Computed values

Within PET-OMat-S (machine-learned potential), an As_Si center in Mn2AlSi (No. 123) (1 in 8) is found to have a substitutional energy of 1.1 eV.
the BaMnRuP2 (100) surface (No. 119) (7.8 Å film) was studied in PBEsol+DMFT, where its theoretical VBM–CBM gap equals 0.0 eV.
Within r2SCAN meta-GGA, a neutral Pt vacancy in PtSbS (P213) (24-atom cell, from the pure elements) is found to have a defect formation energy of 0.9 eV.
Si substituting for In in CsCl-type RhIn (Pm-3m) (1 in 16) was studied in DFT (PBEsol), where its cell parameter a equals 3.177 Å, its ⟨d⟩ from the doped site to its 8 NNs equals 2.587 Å and its relative variation of the volume per atom equals -1.177 %.
Within DFT (PBEsol), ZnCd5Se3Te3 (No. 6) is found to have a bulk elastic modulus of 47 GPa.
Within DFT-LDA, a V_Pt[0] center (next to 5 Se and 1 Te) in a sheet of Pt2Se3Te (24-atom cell, from the pure elements) (remark: doubtful: it includes the strain energy of another functional's geometry) is found to have a defect formation energy of 2.5 eV.
Y2Ag (No. 189) was studied in rMS-RPBEl, where its electronic DOS in a window of about ±0.4 eV centered on the Fermi energy equals 0.874 states/eV per atom.
Within r2SCAN-L, Sc10Ga3As3 (No. 189) (remark: doubtful: the average over energy may be far from the value at the Fermi level itself, and can even change the other way) is found to have an electronic DOS in a window of about ±0.4 eV centered on the Fermi energy of 0.693 states/eV per atom.
Within DFT (PBEsol), a V_S[0] center (site 1 of 2) in Cd5ZnS2Se4 (No. 8) (36-atom cell, from the pure elements) is found to have a defect formation energy of 2.7 eV.
Within HSE06 hybrid DFT, the Y2PdAuAl4 (010) surface (No. 38) (6.5 Å film) is found to have an electronic DOS in a window of about ±0.2 eV centered on the Fermi energy of 0.543 states/eV per atom.
the Cu2GeSSe2 (100) surface (No. 36) (11.5 Å film) was studied in HSE06 hybrid DFT, where its theoretical lowest direct band-gap energy E_dir equals 1.496 eV.
Within r2SCAN+D3(BJ), a neutral W vacancy (next to 6 S) in WSTe (P-6m2) (24-atom cell, from the pure elements) is found to have a defect formation energy of 5.7 eV.
Within r2SCAN meta-GGA, Mg4LaIr2 (P42/mnm) is found to have a ΔEf of -0.5 eV per atom.
Within DFT (PBEsol), Si7C5 (No. 6) is found to have an electronic DOS in a window of about ±0.4 eV centered on the Fermi energy of 0.168 states/eV per atom.
Within r2SCAN+rVV10, a Bi_Si center in Ir3Si (No. 140) (1 in 8) is found to have an electronic DOS in a window of about ±0.4 eV centered on the Fermi energy of 0.517 states/eV per atom.
A P_O center (site 2 of 2) in LaScBi2O6 (No. 146) (1 in 24) was studied in MACE-MPA-0 (machine-learned potential), where its substitutional energy equals 5.0 eV.
As measured, undoped CaTiO3 (perovskite, Pnma) has a band gap of 3.5 eV (approximate). Within RS-DDH, a Ta_Ti center in orthorhombic calcium titanate (1 in 8) (remark: doubtful: the k-mesh, or the interpolation on it, may be too coarse) is found to have a theoretical largest energy gap near the Fermi level of 3.708 eV, a net μ_spin per cell of 0.500 μB and a maximum local spin moment of 0.068 μB.
Zn2InSb2 (P-3m1) was studied in SevenNet-0 (machine-learned potential) (remark: without LO-TO splitting), where its highest Γ-point phonon frequency equals 154 cm⁻¹.
the Ir4RhAl5 (110) surface (No. 123) (6.3 Å film) was studied in HSE06 hybrid DFT (remark: doubtful), where its vacuum work function equals 5.0 eV.
SmRhO3 (No. 62) was studied in r2SCAN meta-GGA, where its maximum local spin moment equals 4.878 μB.
A V_As[0] center (site 4 of 7) in Al6BAs7 (No. 160) (56-atom cell) was studied in HLE16, where its theoretical occupied-unoccupied gap equals 0.000 eV.
An Ag_Sn center in Ruddlesden-Popper barium orthostannate (No. 139) (1 in 5) was studied in AM05, where its theoretical largest energy gap near the Fermi level equals 1.986 eV and its theoretical occupied-unoccupied gap equals 0.069 eV.
Within rVV10, VSe2H (No. 160) is found to have a me* of 0.89 m₀.
Within DFT (PBEsol), MgPb3Te2SSe (No. 1) is found to have a V/N of 28 Å³ per atom.
chalcopyrite magnesium germanium arsenide was studied in HSE06 hybrid DFT, where its theoretical largest energy gap near the Fermi level equals 1.501 eV and its theoretical occupied-unoccupied gap equals 1.501 eV.
Within HSE06 hybrid DFT, a V_Ti[0] center (site 1 of 5) in Ti12PtIn3 (No. 123) (32-atom cell) is found to have an electronic DOS in a window of about ±0.4 eV centered on the Fermi energy of 0.848 states/eV per atom.
Within DFT (PBEsol), a (001)-oriented film of Ag8Zn2Ga (about 12 Å thick (on the ordered crystal's own axes), with Li for the outermost Ag) is found to have an avg. NN distance rNN of 2.696 Å, a separation of the outermost nuclei along the surface normal of 11.61 Å and a distance from a substituted site to the nearest host atom in the film of 2.741 Å.
The (001) surface of Ti3Zn2N (P4132) (6.8 Å film) was studied in DFT (PBEsol), where its electronic DOS in a window of about ±0.2 eV centered on the Fermi energy equals 1.016 states/eV per atom.
Within DFT-LDA, Y3PtAu2In3 (No. 189) is found to have an electronic DOS in a window of about ±0.2 eV centered on the Fermi energy of 0.494 states/eV per atom.
A 2D slab of MgSnO2 (No. 25) (2 layers) was studied in DFT-LDA, where its theoretical lowest direct band-gap energy E_dir equals 1.513 eV.
Within HSE06 hybrid DFT, Ge substituting for Si (site 6 of 8) in Mo2Co2Ni3Si8 (R3m) (1 in 24) is found to have a substitutional energy of 0.3 eV.
Within r2SCAN meta-GGA, a V_B[0] center (4-fold site) in YTaCo4B4 (No. 123) (40-atom cell) is found to have an electronic DOS in a window of about ±0.4 eV centered on the Fermi energy of 0.546 states/eV per atom.